First-principles data

Within DFT-r2SCAN, an O atom (bonded to 1 In, 1 Ga and 2 Zn; 3.06 Å from the defect) at interstitial H (charge +1; as a hydroxyl; nearest metals In at 2.6 Å, Zn at 2.6 Å, In at 2.6 Å, Ga at 2.7 Å and Zn at 2.9 Å) in amorphous phase of InGaZnO₄ (3 K/ps quench) (remark: not checked against measurements; a learned potential made the glass; includes a lasting rearrangement of the glass; without the cell's charged background, about 0.2 eV higher per unit of positive charge; with the core hole its sign may differ) is found to have an initial-state O 1s core-level binding energy shift relative to the O average in the defect-free film of 0.23 eV and an O 1s BE shift (initial state only, same atom, defective minus pristine) of 0.08 eV.
An O atom (bonded to 3 Ga; 2.73 Å from the defect) at interstitial H (charge -1; as H on metal; nearest metals Ga at 1.6 Å, Zn at 2.5 Å, Ga at 2.7 Å, In at 2.9 Å and In at 3.3 Å) in non-crystalline In–Ga–Zn oxide with [In]:[Ga]:[Zn] = 1:4:1 was studied in DFT-r2SCAN (remark: not checked against measurements; a learned potential made the glass; usually not the lowest form at this charge; without the cell's charged background, about 0.2 eV higher per unit of positive charge; with the core hole its sign may differ), where its initial-state O 1s core-level binding energy shift relative to the O average in the defect-free film equals -0.22 eV and its O 1s BE shift (initial state only, same atom, defective minus pristine) equals -0.21 eV.
An O atom (bonded to 3 In; 3.63 Å from the defect) at an O vacancy (charge 0; the missing O was bonded to 3 In and 1 Zn; nearest metals In at 1.8 Å, Zn at 2.4 Å, In at 2.6 Å, In at 2.7 Å and In at 3.0 Å) in amorphous oxide of In and Zn in the atomic ratio 5:1 was studied in DFT-r2SCAN (remark: not checked against measurements; a learned potential made the glass; it may ionize in a larger cell; with the core hole its sign may differ), where its initial-state O 1s core-level binding energy shift relative to the O average in the defect-free film equals -0.43 eV and its O 1s BE shift (initial state only, same atom, defective minus pristine) equals 0.08 eV.
An O atom (bonded to 3 In; 2.83 Å from the defect) (the higher in shift of 2 such) at interstitial H (charge +1; as a hydroxyl; nearest metals In at 2.7 Å, In at 2.8 Å, In at 3.1 Å, In at 3.2 Å and In at 3.2 Å) in amorphous In₂O₃ was studied in DFT-r2SCAN (remark: not checked against measurements; a learned potential made the glass; includes a lasting rearrangement of the glass; without the cell's charged background, about 0.2 eV higher per unit of positive charge; with the core hole its sign may differ), where its initial-state O 1s core-level binding energy shift relative to the O average in the defect-free film equals -0.05 eV and its O 1s BE shift (initial state only, same atom, defective minus pristine) equals 0.09 eV.